DFT results

[r2SCAN+rVV10//rev-vdW-DF2] CHCC(O)CHC/Ir(211) (remark: the same calculation in rev-vdW-DF2 missed its lab check): formation energy relative to CH4(g), H2O(g) and H2(g) = 5.89 eV